Simulation summary

With DD-PBE0, we obtain for F_O in a-InGaZnO4 (at an O site originally bonded to Ga at 1.93 Å, Zn at 1.95 Å, Ga at 1.97 Å, Fermi level at the conduction band minimum, against ½F2 and ½O2) (remark: a learned potential made the glass; not checked against measurements; one site in one model; includes a lasting rearrangement of the glass) a formation energy (charge -1) of -0.10 eV.